Computed values

According to r2SCAN, the cadmium-cadmium pair (CdIn–CdIn) in zincblende indium phosphide in F-43m (remark: the host may rearrange around Cd_In–Cd_In(+1)) has a transition level above valence band (+1/-1) of -0.33 eV. According to r2SCAN, a (118)-oriented surface of Cr3Sr2As2O2 in I4/mmm (outermost layer half a plane of Cr, subsurface Sr) has a tensile surface stress averaged over directions of 0.0 N/m. According to r2SCAN, a (001)-oriented surface of MnCa3N3 in Cmcm (outermost layer MnCa3N3, subsurface MnCa3N3, from the bulk band edges) has an ionization energy of 3.1 eV. According to HSE06, a (010)-oriented surface of SnTi3O8 in Immm (outermost layer 2 O, subsurface Ti3SnO4, from the bulk band edges) has an electron affinity of 5.2 eV. At the r²SCAN with HSE06 band edges level, Sr on Ag's site in Ag5(PO4)Se in P4/nmm (site 2c at 0.25 0.25 0.03) (remark: further charges may be stable) shows a transition level above valence band (+1/0) of 1.33 eV and a transition level below conduction band (+1/0) of 0.02 eV. At the r²SCAN+U+rVV10 level, the (11-1) surface of CoPO3F·3H2O in P-1 (ending in 2 O over 2 H, from the bulk band edges) shows an ionization energy of 7.0 eV. At the r²SCAN with HSE06 band edges level, nitrogen replacing tellurium (N_Te) in VCu3Te3S in R3m shows a transition level above valence band (0/-1) of 0.06 eV and a transition level below conduction band (0/-1) of 0.99 eV. According to r2SCAN, a random alloy of Cu2Zn0.75Mg0.25SiSe4 in Pmn21 has a mixing energy of 0.7 meV/atom, an interaction parameter of 0.028 eV per shared site, a density of 5.12 g/cm³ and a volume above Vegard's law of 0.0 %.